Calculated properties

According to PBEsol on HSE06 geometries, a complex of substitutional manganese on the gallium site and substitutional scandium on the gallium site (MnGa–ScGa) in wurtzite gallium(III) nitride (charge +1, spin 3/2, about Cs symmetry, nucleus: Ga with 4 N at 1.92 to 1.97 Å, 3.24 Å from the atom with the most spin, mean of 2 alike) (remark: the isotropic part lacks core polarization) has an A_iso(⁶⁹Ga) of 22.2 MHz and a b(⁶⁹Ga) (axial hf term, A∥ = a + 2b) of 2.08 MHz.